{"compound": "regular As–As bond carrying 2 additional F atoms, near the Al2O3/As-terminated In0.5Ga0.5As(001) interface", "system": "in In0.5Ga0.5As, 1.2 Å from the lower As-terminated In0.5Ga0.5As(001)/Al2O3 interface (no. 2)", "method": "HSE", "remark": "one site in one model; shallow levels aren't counted; the passivant doesn't stay bonded at the defect; includes a wider rearrangement of the stack", "stable charge with the Fermi level at the VBM of In0.5Ga0.5As [e]": 0.00, "stable charge with the Fermi level at the CBM of In0.5Ga0.5As [e]": -2}
{"compound": "O vacancy with added N near the amorphous Al2O3/amorphous InGaZnO4 interface", "system": "2.0 Å from interface 2 on the amorphous Al2O3 side", "method": "HISS", "remark": "one site in one model; a lower structure may be missing; the passivant doesn't stay bonded at the defect; includes a wider rearrangement of the stack; an unsure charge correction; not checked against measurements", "binding energy (positive if bound) relative to a free N atom (Fermi level at the VBM of amorphous InGaZnO4) [eV]": 6.71}
{"compound": "Cl at the symmetric Σ9 (114)[1-10] tilt GB in Rh (fcc)", "system": "replacing Rh, 0.82 solute atoms per nm²", "method": "PBEsol + Landauer transport", "remark": "the same calculation in r2SCAN missed its lab check on pure metals' clean boundaries; may not be converged", "specific resistance added to the clean boundary's [fΩ m²]": 0.058, "specific resistance [fΩ m²]": 0.477, "mean electron reflection probability [%]": 52.9, "Landauer conductance per area [×10¹⁵ S/m²]": 1.109}
{"compound": "HfF4(ads) → HfF3(ads) + F(ads) on HfN(100) with mixed Hf/N termination", "method": "harmonic transition-state theory on rev-vdW-DF2", "remark": "this method missed its lab check on barriers", "log10 of the forward rate constant in s⁻¹ (200 °C)": 0.0, "log10 of the forward rate constant in s⁻¹ (300 °C)": 2.3, "log10 of the forward rate constant in s⁻¹ (400 °C)": 3.9, "log10 of the backward rate constant in s⁻¹ (300 °C, per site at unit coverages)": 5.0, "log10 of the reaction probability per collision from the gas (300 °C)": 0.0}
{"compound": "isolated Sb adatom on Mg(0001)", "method": "transition-state theory on RPBE with r2SCAN+rVV10's prefactor", "remark": "the same calculation in r2SCAN+rVV10 missed its lab check on barriers", "rate per path of hopping in the easiest direction (25 °C) [s⁻¹]": 4e+10, "rate per path of hopping in the easiest direction (100 °C) [s⁻¹]": 8.8e+10}
{"compound": "Zn_i in amorphous Ta39Al14N47", "system": "starting positions at the largest voids, after relaxation, mean over sites", "method": "r²SCAN", "remark": "not checked against measurements; a learned potential made the glass; the glass settled further at some sites", "solution energy (against bulk Zn) [eV]": 1.82}
{"compound": "MoSi2 (molybdenum disilicide)", "space_group": "I4/mmm, No. 139", "system": "indium diffusion via vacancies, on the Si sublattice, in a pair with one Si vacancy", "method": "optB86b-vdW on r2SCAN geometries", "remark": "not checked against measurements; may not be converged with the cell's size", "solute-vacancy binding energy (positive if they attract) [eV]": 0.22}
{"compound": "non-crystalline In–Ga–Zn oxide with [In]:[Ga]:[Zn] = 2:3:1", "system": "O atom (bonded to 1 In, 2 Ga and 1 Zn at 1.95 to 2.21 Å), melt-quench model no. 8, without defects", "method": "r2SCAN with semicore states", "remark": "such values missed their lab check; a learned potential made the glass", "quadrupole coupling C_Q of ¹⁷O [MHz]": -2.88}
{"compound": "Ru(acac)3 adsorbed on Al-terminated RuAl(100) precovered with 1.9 CH3CH(CH2)CH3 per nm²", "system": "1.61 nm² cell, acac: acetylacetonate", "method": "optB88-vdW//rev-vdW-DF2", "remark": "the same calculation in rev-vdW-DF2 missed its lab check on clean surfaces", "adsorption energy (negative if bound) [eV]": -4.21, "change in adsorption energy from the clean surface (positive if weaker) [eV]": -0.36}
{"compound": "non-crystalline In–Ga–Zn oxide with [In]:[Ga]:[Zn] = 2:1:3", "system": "In atom (bonded to 5 O and 1 H; to 6 O without the defect; 1.98 Å from the defect) at an O vacancy holding one H (charge +1; as H on metal; the missing O was bonded to 3 In and 1 Zn; nearest metals In at 2.0 Å, In at 2.1 Å, Zn at 2.5 Å, In at 2.6 Å and Zn at 3.2 Å)", "method": "LAK on r2SCAN geometries", "remark": "such values missed their lab check, which had only other elements; a learned potential made the glass", "quadrupole coupling C_Q of ¹¹⁵In [MHz]": 97}
{"compound": "aqueous conversion of [Mo(H3SiO4)(OH)3(H2O)] (trigonal bipyramidal, triplet, ligand bound by 1 O, protonated at O ×3) to [Mo(H3SiO4)(OH)3(H2O)2] (octahedral, triplet, ligand bound by 1 O, protonated at O ×3)", "system": "balanced by liquid water; ligand, in any protonation state: silicate", "method": "r2SCAN-D4/SMD//B3LYP-D4 with no outer waters", "remark": "not checked against measurements", "standard Gibbs energy change at 25 °C [kJ/mol]": 0.3}
{"compound": "an extra Ni atom in amorphous Al3O3N", "system": "charge +2, Fermi level at mid-gap, mean over cells' lowest sites", "method": "PBEsol on r2SCAN geometries", "remark": "not checked against measurements; a learned potential made the glass; the glass settled further in some cells", "solution energy (against bulk Ni) [eV]": 2.56, "solution energy (against a free Ni atom) [eV]": -2.90}
{"compound": "α-alumina", "space_group": "R-3c, No. 167", "system": "Hf_Al–Cl_O, minimum-energy configuration at every charge state", "method": "HSE", "remark": "the pair may not be bound; not checked against measurements", "lowest principal value of the elastic dipole (positive if it expands the crystal) (charge +2, Fermi level at the valence band top) [eV]": 25.4, "middle principal value of the elastic dipole (positive if it expands the crystal) (charge +2, Fermi level at the valence band top) [eV]": 32.4, "highest principal value of the elastic dipole (positive if it expands the crystal) (charge +2, Fermi level at the valence band top) [eV]": 44.6}
{"compound": "non-crystalline In–Ga–Zn oxide with [In]:[Ga]:[Zn] = 10:1:1", "system": "O atom (bonded to 2 In and 1 Ga; 2.61 Å from the defect) at interstitial H (charge -1; as H on metal; nearest metals In at 1.8 Å, Zn at 2.2 Å, In at 2.8 Å, In at 3.2 Å and In at 3.2 Å)", "method": "r²SCAN", "remark": "such values missed their lab check; a learned potential made the glass; usually not the lowest form at this charge; includes a lasting rearrangement of the glass", "quadrupole coupling C_Q of ¹⁷O [MHz]": 5.07, "field-gradient asymmetry η": 0.02}
{"compound": "gaseous F2", "system": "name: fluorine", "method": "G0W0@ωB97X-D3(BJ)//ωB97X-D3(BJ)", "remark": "not checked against measurements", "binding energy of occupied level 3 (counted from the highest, with levels of like energy grouped) [eV]": 21.0, "binding energy of occupied level 4 (counted from the highest, with levels of like energy grouped) [eV]": 35.5}
{"compound": "surface-fluorinated bixbyite Y2O3(111) (3.1 F_br/nm²)", "system": "O atom (in C2H3O2; bonded to C, and to Y of the surface) of reacted acetic acid (split into C2H3O2 (on Y) and H (on O)), adsorbed at an areal density of 0.52/nm²", "method": "HSE06 ΔSCF on r2SCAN+rVV10 geometries", "remark": "its lab check passed, but had no case like this; other products may be lower", "core-level O 1s binding energy (from the vacuum level of the adsorbate-free surface, calibrated to one measured line) [eV]": 536.77, "core-level O 1s binding-energy shift (relative to the substrate's own line) [eV]": 2.85}
{"compound": "reaction NiCp(NO)* → Ni(cyclo[CCHCHCHCH])(NO)* + H* on Ni/Si-terminated NiSi(111) precovered with 2.6 Si per nm²", "system": "in-plane cell area 1.16 nm²", "method": "harmonic transition-state theory on rev-vdW-DF2", "remark": "this method missed its lab check on clean surfaces' barriers; may be too fast, as any rise to the separated fragments isn't counted", "log10 of the reaction probability per collision from the gas (300 °C)": 0.0}
{"compound": "α-quartz GeO2", "space_group": "P3121", "system": "vacancy of Ge next to interstitial H, charge 0, C1 symmetry, local vibrational mode: the 3rd highest of 4, in a phonon gap", "method": "r²SCAN", "remark": "may lie within the host's longitudinal optical band", "share of the mode's kinetic energy (on the defect's O)": 0.59, "share of the mode's kinetic energy (on an O 1.47 Å from the defect's O)": 0.16, "share of the mode's kinetic energy (on a Ge 1.83 Å from the defect's O)": 0.11, "angle of the motion from the c axis (for the defect's O) [degrees]": 62}
{"compound": "Zn4SeS3", "space_group": "P-43m, No. 215", "system": "point defect Pd_Zn, ordered alloy", "method": "HSE", "remark": "a charge may not be stable", "lowest stable charge [e]": -2}
{"compound": "4H-silicon carbide", "system": "Ti_Si–P_C, 4H polytype, charge +1, on the C site with 4 Si at 1.89 Å and the Si site with 4 C at 1.88 to 1.89 Å, atom: P with 3 Si at 2.16 Å and 1 Ti at 2.39 Å, part of the defect", "method": "HSE06 ΔSCF on r2SCAN geometries", "remark": "such values missed their lab check, which had only other elements", "core-level P 2p binding-energy shift (relative to P on Si's site at charge +1) [eV]": -3.49}
{"compound": "Pd_i in amorphous HfO2", "system": "q = +2, midgap Fermi level, mean over the most stable site in each supercell", "method": "PBEsol on r2SCAN geometries", "remark": "not checked against measurements; a learned potential made the glass; the glass settled further in some cells", "solution energy (against bulk Pd) [eV]": 2.38, "solution energy (against a free Pd atom) [eV]": -2.06}
{"compound": "Ta substituting for one Si atom at a depth of 2.1 Å in Sc-terminated ScSi(010)", "system": "b > a > c, Ta off-site after relaxation", "method": "RPBE on rescaled rev-vdW-DF2 geometries", "remark": "the same calculation in rev-vdW-DF2 missed its lab check on pure metals; a host atom moved far off its site", "substitution energy (Ta taken from solid Ta, Si returned to solid Si) [eV]": 3.12}
{"compound": "Ta2Si (ditantalum silicide)", "space_group": "I4/mcm, No. 140", "system": "unsupported nanowire of diameter 0.63 nm with its axis along [100], made, periodic Ta8Si4 cell of 12 atoms, current parallel to the wire, at 300 K", "method": "r²SCAN", "remark": "not checked against measurements; magnetic here, unlike the bulk, perhaps spuriously", "ballistic conductance [G₀]": 1.27, "ballistic conductance per cross-sectional area [×10¹⁵ S/m²]": 0.316, "ratio to the bulk's ballistic conductance per area": 0.768, "ratio to the bulk's conductivity (at the same constant relaxation time)": 0.785, "share of the ballistic conductance in the majority spin channel [%]": 51}
{"compound": "rocksalt-structured ZnO with 16.7% of its cation sites taken by Li and 16.7% by Al", "system": "zero stress, one Zn32Li8Al8O48 special quasirandom structure (SQS)", "method": "r²SCAN", "remark": "not checked against measurements", "lattice constant a [Å]": 4.192}
{"compound": "amorphous Ga-Zn-O with Ga:Zn = 1:1", "system": "Ga atom (bonded to 4 O at 1.82 to 1.87 Å), melt-quench model no. 8, without defects", "method": "LAK on r2SCAN geometries", "remark": "such values missed their lab check; a learned potential made the glass", "quadrupole coupling C_Q of ⁷¹Ga [MHz]": 10.0}
{"compound": "an O vacancy with added H near the interface of HfO2/SiO2 on Si(001) (model 2)", "system": "0.0 Å into the Si from interface 1, the upper (001) face of Si against SiO2", "method": "HSE", "remark": "one site in one model; not checked against measurements", "passivation reaction energy (negative if exothermic) exchanging atoms with H2 molecules (Fermi level at mid-gap of Si) [eV]": 0.54}
{"compound": "the gas-phase ligand exchange InH2F + BH3 → InH3 + BH2F", "method": "ωB97X-D3(BJ)", "reaction entropy at 298 K and 1 bar [J/(mol K)]": -1.7, "zero-point contribution to the reaction enthalpy [kJ/mol]": -0.9}
{"compound": "reaction TiBr* → Ti* + Br* on Si/Ti-terminated C54-TiSi2(131) (axes a < b < c)", "method": "r2SCAN+rVV10//rev-vdW-DF2", "remark": "this method puts whole depositions too far uphill", "reaction energy (each species adsorbed separately) [eV]": 0.69}
{"compound": "amorphous In-Zn-O with In:Zn = 1:1", "system": "O atom (bonded to 1 In and 3 Zn; 3.20 Å from the defect) at an O vacancy with one H 3.4 Å away (charge -1; as H on metal; the missing O was bonded to 3 In and 1 Zn; the metals nearest to the vacant site are Zn at 1.6 Å, In at 1.9 Å, In at 1.9 Å, In at 2.8 Å and In at 3.4 Å)", "method": "r²SCAN", "remark": "such values missed their lab check; a learned potential made the glass; it may ionize in a larger cell; metals trap two of the electrons, and in HSE06 such forms are almost never as stable as charge +1", "quadrupole coupling C_Q of ¹⁷O [MHz]": 2.77, "field-gradient asymmetry η": 0.85}
{"compound": "monoclinic gallium oxide", "system": "point defect Ba_Ga, -1 charge state, tetrahedrally coordinated Ga site, defect density 1×10^20 cm^-3, without phonon-carrier scattering, cell with b < c < a", "method": "PBEsol (partly with r2SCAN force constants) + T-matrix and Boltzmann transport", "remark": "the same calculation in r2SCAN missed its lab check on dopants that give free carriers; the defect's scattering is probably a little low", "lattice thermal conductivity at 300 K (along a) [W/(m K)]": 7.65, "lattice thermal conductivity at 300 K (along b) [W/(m K)]": 12.7, "lattice thermal conductivity at 300 K (perpendicular to a and b) [W/(m K)]": 9.91}
{"compound": "LaF3(0001)", "system": "ligand transfer F* + SiCl3(CH3) → Cl* + SiFCl2(CH3), which hands Cl to a top La atom (originally bonded to 9 F), surface area of 1.33 nm² per cell", "method": "RPBE//r2SCAN+rVV10", "remark": "not checked against measurements; other bonds change too", "adsorption energy before reaction (negative if bound) [eV]": 0.87, "reaction energy (from the separated reactants to the separated products) [eV]": -0.34, "reaction energy (from the separated reactants to the adsorbed products, before desorption) [eV]": -0.11, "desorption energy of the gaseous product [eV]": -0.23}
{"compound": "clean monoclinic HfO2(-111) surface", "system": "one impact of a neutral 50 eV Kr atom, along the surface normal, aiming point 0.1 Å from the uppermost Hf atom, trajectory missing O at the top by 1.69 Å and Hf 0.9 Å below the top by 0.10 Å, 0 K slab, depth d > 0 below the host's highest atom, d < 0 above it", "method": "r2SCAN molecular dynamics", "remark": "one trajectory, not a mean", "kinetic energy of the projectile (at 1.2 fs) [eV]": 50.03, "kinetic energy of the projectile (at 7.3 fs) [eV]": 50.05, "kinetic energy of the projectile (at 13.3 fs) [eV]": 49.94, "kinetic energy of the projectile (at 19.4 fs) [eV]": 48.85, "kinetic energy of the projectile (at 25.7 fs) [eV]": 40.64, "kinetic energy of the projectile (at 33.2 fs) [eV]": 3.43}